DFT results

α-cristobalite SiO2(101) with 4.9 OCH3 per nm², reaction MoCl5 → MoCl4* + Cl* (opening one of the surface's Si-O bonds), 1.63 nm² cell by optB88-vdW//r²SCAN+rVV10 (remark: not checked against measurements) → adsorbed-product state energy with respect to the isolated reactants 0.98 eV
clean tetragonal W2N(001) with a β-Mo2N-type structure, reaction Ru(EtCp)2 → C14H17Ru* + H* (by C-H scission, on the surface's metal atoms; Ru(EtCp)2 = bis(ethylcyclopentadienyl)ruthenium) at a full inhibitor layer of (dimethylamino)trimethylsilane (bound by SiMe3(NMe2) → SiC5H14N* + ½ H2; 2.0 per nm²), A = 1.46 nm² per cell by rev-vdW-DF2//r²SCAN+rVV10 (remark: not checked against measurements; its electronic state is in doubt; the slab has a lower form) → adsorbed-product state energy with respect to the isolated reactants 0.44 eV
bare copper(100), reaction HfCp(NMe2)3 → C11H22HfN3* + H* (by C-H scission; HfCp(NMe2)3 = (cyclopentadienyl)tris(dimethylamido)hafnium), A = 1.01 nm² per cell by RPBE//r²SCAN+rVV10 (remark: not checked against measurements) → adsorbed-product state energy with respect to the isolated reactants 2.55 eV
bare ruthenium(0001), reaction C4H11OSi* + H2 → SiMe3(OMe) + H* at a full inhibitor layer of methoxytrimethylsilane (bound by SiMe3(OMe) → SiC4H11O* + ½ H2; 2.5 per nm²), A = 1.57 nm² per cell by optB88-vdW//r²SCAN+rVV10 (remark: r2SCAN+rVV10 missed its lab check on layers' densities and losses; some of the layer's molecules broke further as it was packed) → adsorbed-product state energy with respect to the isolated reactants -0.68 eV, reaction energy from the separated reactants to the separated products 0.21 eV, energy of desorption of the volatile product 0.89 eV
amorphous HfO2 with 6.7 OH per nm², reaction GeCl4 → GeCl3* + Cl*, 1.19 nm² cell by ωB97M-V//r²SCAN+rVV10 (remark: not checked against measurements; one patch of a glass that a learned potential made) → adsorbed-product state energy with respect to the isolated reactants -1.50 eV
amorphous MoO3 with 4.1 OH per nm² (a model of molybdenum's native oxide), reaction Hf(MeCp)2Me2 → C14H19Hf* + H* (by C-H scission; Hf(MeCp)2Me2 = dimethylbis(methylcyclopentadienyl)hafnium), 1.46 nm² cell by r²SCAN+rVV10 (remark: not checked against measurements; one patch of a glass that a learned potential made) → adsorbed-product state energy with respect to the isolated reactants -1.06 eV
clean (100) surface of TiN, reaction C4H11O3Si* + H2 → Si(nBu)(OH)3 + H* at a full inhibitor layer of butyltrihydroxysilane (bound by Si(nBu)(OH)3 → SiC4H11O3* + ½ H2; 5.6 per nm²), A = 1.78 nm² per cell by rev-vdW-DF2//r²SCAN+rVV10 (remark: r2SCAN+rVV10 missed its lab check on layers' densities and losses) → adsorbed-product state energy with respect to the isolated reactants 2.40 eV, reaction energy from the separated reactants to the separated products 2.70 eV, energy of desorption of the volatile product 0.29 eV
bare cubic TaN(100), distorted, reaction Mo(cht)(CO)3 → C10H7MoO3* + H* (by C-H scission, on the surface's metal atoms; Mo(cht)(CO)3 = tricarbonyl(cycloheptatriene)molybdenum), 1.54 nm² cell by RPBE//r²SCAN+rVV10 (remark: not checked against measurements; its electronic state is in doubt; the ideal slab's distortion is peculiar to this cell) → adsorbed-product state energy with respect to the isolated reactants -0.85 eV
wurtzite CoO(0001) with 5.7 bridging OH per nm² (a model of cobalt's native oxide), reaction O-H* + Hf(NMe2)4 → O-Hf(NMe2)3* + HNMe2 (Hf(NMe2)4 = tetrakis(dimethylamido)hafnium) at a full inhibitor layer of (dimethylamino)trimethylsilane (bound by SiMe3(NMe2) + H* → SiC3H9* + C2H7N; 2.8 per nm²), 1.40 nm² cell by optB88-vdW//r²SCAN+rVV10 (remark: not checked against measurements; a product has no bond to the surface, and might desorb; a surface atom is drawn up, over an unknown barrier; this method nearly closes the oxide's gap) → adsorbed-product state energy with respect to the isolated reactants 0.29 eV, reaction energy from the separated reactants to the separated products 1.10 eV
amorphous Al2O3 with 7.2 OH/nm², reaction butanal → butanal* (bound by its C and its O, with one of the surface's OH pulled off it and onto the C in the product's settled form), A = 1.11 nm² per cell by rev-vdW-DF2//r²SCAN+rVV10 (remark: not checked against measurements; one patch of a glass that a learned potential made; the slab has a lower form) → energy change from isolated reactants to adsorbed products, surface annealed -0.89 eV
Si(100)-(2×1) surface with one NH2 and one H per dimer and all NH2 groups aligned on one side of the row, reaction Mo(CO)6 → Mo(CO)5* + CO, A = 1.18 nm² per cell by rev-vdW-DF2//r²SCAN+rVV10 (remark: not checked against measurements) → adsorbed-product state energy with respect to the isolated reactants 0.21 eV, reaction energy from the separated reactants to the separated products 0.34 eV, energy of desorption of the volatile product 0.13 eV
bare tungsten(110), reaction [C4H9S]* + W(CO)6 → [C4H9S]W(CO)5* + CO at a full inhibitor layer of butanethiol (bound by BuSH → C4H9S* + ½ H2; 6.1 per nm²), less one molecule per cell,, A = 1.48 nm² per cell by r²SCAN+rVV10 (remark: not checked against measurements; the reference layer relaxed to a lower form) → reaction energy from the separated reactants to the separated products -0.24 eV
NiSi(010) (bare, space group Pnma, shortest axis b), reaction Ru(EtCp)2 → Ru(EtCp)* + EtCp* (Ru(EtCp)2 = bis(ethylcyclopentadienyl)ruthenium) at a full inhibitor layer of (dimethylamino)trimethylsilane (bound by SiMe3(NMe2) → SiC5H14N* + ½ H2; 0.9 per nm²), A = 1.13 nm² per cell by optB88-vdW//r²SCAN+rVV10 (remark: not checked against measurements; the slab has a lower form) → adsorbed-product state energy with respect to the isolated reactants -1.49 eV
a-Ta2O5 with 4.7 OH nm⁻², bearing O-Ru(C5H5)* from O-H* + RuCp2 → O-Ru(C5H5)* + CpH, reaction Ru(C5H5)* + H2 → RuH* + CpH, A = 1.27 nm² per cell by HSE06-D3(BJ)//r²SCAN+rVV10 (remark: not checked against measurements; one patch of a glass that a learned potential made; the reference surface relaxed to a lower form; the slab has a lower form) → reaction energy from the separated reactants to the separated products 2.73 eV
Mo(110), with half a layer of O in threefold hollows (2×1), reaction [C4H9S]* + Ru(EtCp)2 → EtCp* + [C4H9S]Ru(EtCp) (Ru(EtCp)2 = bis(ethylcyclopentadienyl)ruthenium) at a full inhibitor layer of butanethiol (bound by BuSH → C4H9S* + ½ H2; 5.0 per nm²), 1.82 nm² cell by r²SCAN+rVV10 (remark: not checked against measurements; a product has no bond to the surface, and might desorb) → reaction energy from the separated reactants to the separated products 3.56 eV
bare cobalt(0001), reaction Mo(cht)(CO)3 → Mo(cht)(CO)2* + CO* (Mo(cht)(CO)3 = tricarbonyl(cycloheptatriene)molybdenum), A = 0.84 nm² per cell by r²SCAN+rVV10 (remark: not checked against measurements) → energy change from isolated reactants to adsorbed products, surface annealed -3.46 eV
amorphous TiO2 (4.1 OH per nm²) after chemisorption of molybdenocene dihydride (MoCp2H2) as O-MoH(C5H5)2* at O-H* sites with release of H2, reaction MoH(C5H5)2* + H2 → MoH2(C5H5)2* + H* (with that H on an atom that held the fragment, and then MoC10H12 leaves to the gas), A = 1.46 nm² per cell by r²SCAN+rVV10 (remark: not checked against measurements; one patch of a glass that a learned potential made) → adsorbed-product state energy with respect to the isolated reactants -0.76 eV, reaction energy from the separated reactants to the separated products 0.42 eV, energy of desorption of the volatile product 1.18 eV